First-principles data

- thiodithiazyl dichloride (No. 4), two-dimensional (2D) nanosheet, 3L: HSE06+D3 calculated band gap 2.4 eV
- TiNi2Cu (No. 123), (110) surface, t_film = 4.3 Å: DFT (PBEsol) work function 4.6 eV